Computed values

Calculations on a C atom (in C5H16NSi, which has no bond to the surface; bonded to 3 H and Si; C-Si 1.86 Å) of reacted SiMe3(NMe2) (turned into C5H16NSi (with H from the slab, with no bond to the surface)) on α-quartz SiO2(10-10) with 7.6 vicinal silanols per nm² (coverage 0.76 per nm²) with HSE06 ΔSCF on r2SCAN+rVV10 geometries (remark: not checked against measurements; other products may be lower) yield a ΔEB(C 1s) relative to C bound to one Si and 3 H in gaseous (CH3)3SiN(CH3)2 of 1.36 eV.